DFT results

- BeZn3SeTe3 (Amm2): r2SCAN volume 25.5 Å³ per atom
- Sb2GaN2As (P3m1): PBEsol volume 18.6 Å³ per atom
- V8Pt (I4/mmm): HSE06 volume 13.2 Å³ per atom
- BaHfP2O8 (C2/m), +0.75% strain applied along the [001] axis: r2SCAN volume 15.0 Å³ per atom
- Mg3PtGa3Ge2 (P-62m): HSE06 volume 17.7 Å³ per atom
- LaBi2O4Br (P4/mmm), -1.6% uniaxial strain along [100]: r2SCAN volume 18.5 Å³ per atom
- KSrI3 (Cmcm), pressure: 2 GPa: PBEsol volume 38.1 Å³ per atom
- MgLa3Y2 (P4/mmm): PBEsol volume 31.9 Å³ per atom
- In2GaAlSbP3 (Pm): r2SCAN volume 25.0 Å³ per atom
- HfSe2 (R-3m): HSE06+D3 volume 26.2 Å³ per atom
- AgCu2VSe4 (P-42m): PET-MAD-S 1.6 (machine-learned potential) volume 24.3 Å³ per atom
- ZrTiPt (Imma): PBEsol volume 17.4 Å³ per atom